DFT results

monoclinic RbNaWS4 (#11)
functional: r2SCAN+rVV10
hole effective mass along b: 0.65 m₀
effective hole mass along a direction tilted 5° from the normal to the b–c plane: 4.1 m₀
hole effective mass at 5 degrees from the crystallographic c direction: 14 m₀

tetragonal MgHf2Ti (#123)
functional: DFT (r2SCAN)
modulus of rigidity: 44.1 GPa
Young's modulus: 112 GPa
Poisson's ratio ν: 0.27
ρ_calc: 8.47 g/cm^3
inverse volume compressibility: 80.9 GPa
universal anisotropy factor A_U: 0.82

monoclinic SrMn4O8 (#12)
functional: r2SCAN+U
conduction-band effective mass along a: 0.90 m₀
m_e* along b: 2.1 m₀
electron effective mass perpendicular to the ab plane: 11 m₀

tetragonal Sr2Au4ZnSn3 (#115)
functional: DFT (r2SCAN)
colour parameter L*: 83
a* (CIELAB colour): -8
CIE 1976 b* coordinate: 9
CIELAB chroma C*: 12

tetragonal Ba2SnVO6 (#139)
functional: hybrid DFT (HSE06)
theoretical E_g^dir: 2.81 eV
theoretical band gap in the presence of spin-orbit coupling: 2.81 eV

orthorhombic ScTiAg (#63)
functional: DFT (r2SCAN)
magnitude of e²qQ/h at the Ti site: 17.6 MHz
highest nuclear quadrupole resonance frequency of titanium: 3.76 MHz
principal component of the electric field gradient at the silver site: -3.81 ×10²¹ V/m²
quadrupole asymmetry parameter for silver: 0.84

Hf3Zn2Al4 (C2/m)
functional: DFT (r2SCAN)
colour parameter L*: 74
a* (CIELAB colour): 2
CIE 1976 b* coordinate: 0.00
CIELAB chroma C*: 2

hexagonal SRO (#186), Ru-99 Moessbauer spectrometry
functional: DFT (r2SCAN)
δ(Ru) relative to metallic Ru: -0.22 mm/s
quadrupole asymmetry parameter for ruthenium: 0.00

tetragonal RaSr2F6 (#139)
functional: DFT (r2SCAN)
effective mass of conduction electrons within the a–b plane: 0.51 m₀
effective electron mass in the c direction: 0.89 m₀

cubic HfIrPdAl (#216)
functional: DFT (r2SCAN)
modulus of rigidity: 33.9 GPa
Young's modulus: 96.3 GPa
Poisson's ratio ν: 0.42
ρ_calc: 13.1 g/cm^3
inverse volume compressibility: 200 GPa
universal anisotropy factor A_U: 4.0

hexagonal Zr2NiP2 (#194)
functional: DFT (r2SCAN)
elastic constant C11: 309 GPa
elastic constant C12: 121 GPa
elastic constant C13: 114 GPa
elastic constant C33: 216 GPa
elastic constant C44: 109 GPa

LaFeGa (C2/m)
functional: DFT (r2SCAN)
(ρλ)_max (worst transport axis): 31.3 ×10⁻¹⁶ Ω m²
spin polarization of the current: 16 %

rhombohedral TaV(PO4)3 (#161)
functional: r2SCAN+U shifted to the HSE06 gap
theoretical blueshift of the absorption onset from the bandgap: 0.22 eV
photon energy at which the direct absorption coefficient reaches 10 μm⁻¹: 4.14 eV
α at 589 nm (direct transitions only): 0.00 per μm
theoretical maximum power conversion efficiency of a 0.5 μm thick solar cell from direct absorption: 3.1 %

rhombohedral ScMnZn17 (#160)
functional: DFT (r2SCAN)
principal component of the electric field gradient at the scandium site: 0.68 ×10²¹ V/m²
quadrupole asymmetry parameter for scandium: 0.00
magnitude of e²qQ/h at the Sc site: 3.63 MHz
highest nuclear quadrupole resonance frequency of scandium: 0.777 MHz
principal component of the electric field gradient at the manganese site: 2.55 ×10²¹ V/m²
quadrupole asymmetry parameter for manganese: 0.00

tetragonal Sr2TaVO6 (#87)
functional: r2SCAN+U
5d-projected electron count per Ta site in the occupied bands: 2.4
occupied Ta 5d band centre relative to the VBM: -5.42 eV
3d-projected electron count per V site in the occupied bands: 3.1
occupied V 3d band centre relative to the VBM: -2.41 eV
2p-projected electron count per O site in the occupied bands: 5.1
occupied O 2p band centre relative to the VBM: -3.96 eV

monoclinic BiCuGe2O6 (#15)
functional: DFT (r2SCAN)
magnitude of e²qQ/h at the Cu site: 49.3 MHz
highest nuclear quadrupole resonance frequency of copper: 24.8 MHz
principal component of the electric field gradient at the germanium site: -6.39 ×10²¹ V/m²
quadrupole asymmetry parameter for germanium: 0.76
magnitude of e²qQ/h at the Ge site: 30.3 MHz
highest nuclear quadrupole resonance frequency of germanium: 4.80 MHz